Calculated properties

When a surface Hf atom (bonded to 6 O, and to P of the adsorbate; 3.3 Å below the adsorbate-free surface's top heavy atom) beside intact adsorbed PH3 on amorphous HfO2 with 6.7 OH per nm² (coverage 0.84 per nm²) is calculated with r2SCAN on r2SCAN+rVV10 geometries (remark: one small patch, and a learned potential made the glass), the ground-state Bader charge of Hf is 2.59 e and the Bader charge on Hf in the core-hole state, including the charge of the hole is 2.72 e.